First-principles data

formula  symmetry  case  functional  WF [eV]
WVAsP (010)  Pmn21  17.1 Å thick film  DFT (LDA)  4.8